According to r²SCAN+rVV10, tantalum pentoxide (100)/ML molybdenum disulfide (remark: this method missed its lab check) has a static permittivity of the film along the normal of 28.0.

At the r²SCAN+rVV10 level, SrMg2Sb2 (0001)/molybdenum trioxide (100) shows a work of separation of 1.01 J/m², a shortest distance across of 1.97 Å and an interface dipole of -2.49 eV.

According to r²SCAN+rVV10, yttrium phosphate (110)/barium selenide (100) has a work of separation of 0.56 J/m², a shortest distance across of 2.72 Å and an interface dipole of 0.85 eV.

According to r²SCAN+rVV10, R-3c Al2O3(01-12) on Im-3m W(100) (remark: an idealized interface; this method failed its lab check) has an inverse interface capacitance with frozen ions of -1.2 m²/F and an added equivalent oxide thickness with frozen ions of -0.4 Å.

According to r²SCAN+rVV10, P-6m2 NbN(10-10) on Im-3m Nb(100) has a work of separation of 3.84 J/m², a shortest distance across of 2.04 Å and a contact potential of 1.85 eV.

At the r²SCAN+rVV10 level, perovskite calcium stannate (010)/strontium tungstate (001) shows a work of separation of 1.53 J/m², a shortest distance across of 2.21 Å and an interface dipole of 0.46 eV.

At the r²SCAN+rVV10 with dielectric-dependent hybrid r²SCAN band edges level, a silver indium selenide (110)/silver indium sulfide (110) heterostructure, fit 2 (remark: not checked against measurements) shows a valence offset (film less substrate) of 0.57 eV and a conduction offset (film less substrate) of -0.15 eV.

At the r²SCAN level, a-HfO2 covered by crystalline Cu3Pt, interfacial oxygen 4.5 nm⁻² (remark: a learned potential made the glass) shows a work function of the parted electrode of 6.293 eV and a unrelaxed work of separation of 2.364 J/m².

According to r²SCAN, a-ZrO2 covered by crystalline molybdenum mononitride, interfacial oxygen 7 nm⁻² (remark: a learned potential made the glass) has a work function of the parted electrode of 6.329 eV.

According to r²SCAN with hybrid band edges, the a-Ga0.8Mg0.2O1.02N0.25/4H-SiC insulator-semiconductor interface (remark: a learned potential made the glass) has a hole barrier of 1.911 eV.

According to HSE06, a cadmium tin arsenide (100)/AlInAs2 (001) [zincblende (100)] heterostructure, fit 4 (remark: not checked against measurements) has a valence offset (film less substrate) of 0.21 eV and a conduction offset (film less substrate) of -1.01 eV.

According to r²SCAN+rVV10, yttrium nitride (100)/barium hexafluorogermanate (11-20) has a work of separation of 0.57 J/m², a shortest distance across of 2.45 Å and an interface dipole of -0.10 eV.

According to r²SCAN+rVV10 with HSE06 band edges, a film of ruthenium (0001) on barium oxide (110) (rock salt structure) has an electron barrier of 0.74 eV.

At the HSE06+SOC level, the AlxGa1−xN (x = 0.3125)–AlxGa1−xN (x = 0.5) heterointerface grown on GaN(0001) shows an electron barrier from the first layer into the second of 0.233 eV, a calculated first layer's gap of 3.795 eV and a calculated second layer's gap of 4.121 eV.

According to dielectric-dependent PBE0, the a-Y0.8Al0.2O1.5/4H-SiC insulator-semiconductor interface (remark: a learned potential made the glass) has a calculated insulator gap of 6.093 eV.

According to r²SCAN, the silicon (100)–tungsten disilicide interface, with segregated La has an interface energy of 1.39 J/m².

According to r²SCAN, the silicon (100)–pentatantalum trisilicide interface, with segregated Cl has an interface energy of 1.38 J/m².

At the r²SCAN level, the O-terminated diamond (110)–molybdenum interface shows an interface energy of -0.90 J/m².

At the r²SCAN level, the silicon (100)–PdIn interface shows an interface energy of 0.60 J/m².

At the r²SCAN+rVV10 level, Pnma Sb2Se3(100) on P-4m2 AlInP2(100) [zincblende (110)] shows a work of separation of 0.46 J/m², a shortest distance across of 2.52 Å and an interface dipole of -0.74 eV.

According to r²SCAN+rVV10 with HSE06 band edges, P63/mmc Zn(0001) on I-42m Cu2ZnSiTe4(110) (remark: this method failed a lab check: a barrier's change between two metals on one substrate) has an electron barrier of 0.10 eV and a hole barrier of 0.77 eV.

At the r²SCAN+rVV10 level, P-6m2 ZrTe(11-20) on P-1 Bi4O7(010) shows a shortest distance across of 1.83 Å and an interface dipole of 0.70 eV.

According to r²SCAN+rVV10, Cu2HgSiTe4 (001)/sodium yttrium sulfide (10-14) has a work of separation of 0.48 J/m², a shortest distance across of 2.23 Å and an interface dipole of 0.65 eV.

According to r²SCAN, As_Si at the A-type CoSi2/Si(111) interface (0.65×10¹⁴ cm⁻²) (remark: an idealized interface; this method failed its lab check) has a shift of the electron barrier (doped less clean) of -0.08 eV.

According to r²SCAN+rVV10, C2/c Ta2O5(100) on P-6m2 WC(11-20) (remark: this method missed its lab check) has a static permittivity of the film along the normal of 28.1.

At the r²SCAN level, a-Al2O3 covered by largely disordered Sr3Mo, interfacial oxygen 4.5 nm⁻² (remark: a learned potential made the glass; this method failed its lab check) shows an effective work function of 3.050 eV.

According to r²SCAN+rVV10, yttrium oxyorthogermanate (20-1)/aluminum arsenide (110) has a work of separation of 1.12 J/m², a shortest distance across of 1.72 Å and an interface dipole of -1.06 eV.

At the r²SCAN with hybrid band edges level, amorphous AlGaO3 on monolayer MoTe2 (remark: a learned potential made the glass; this method failed its lab check) shows an electron barrier of 0.50 eV and a hole barrier of 3.954 eV.

According to r²SCAN, ScRh on AlGaAs2(001) has an interface energy of 0.50 J/m².

At the r²SCAN with HSE06 band edges level, the zinc oxide (0001)–YGa2 interface (remark: this method failed its lab check) shows an electron barrier of -0.85 eV and a hole barrier of 3.35 eV.

At the r²SCAN+rVV10 level, antimony telluride (0001)/tetragonal germanium dioxide (100) shows a work of separation of 0.25 J/m², a shortest distance across of 3.14 Å and an interface dipole of -0.83 eV.

According to r²SCAN, Ge_Si at the A-type CoSi2/Si(111) interface (0.65×10¹⁴ cm⁻²) (remark: the contact is strongly strained; an idealized interface; this method failed its lab check) has a segregation energy (from the interior of Si) of -0.01 eV and a segregation energy (from the interior of CoSi2) of -0.65 eV.